DFT results

Within BLYP, W2Re [Cmmm, #65] (remark: doubtful: it includes the strain energy of another functional's geometry) is found to have a formation energy of 0.09 eV/atom.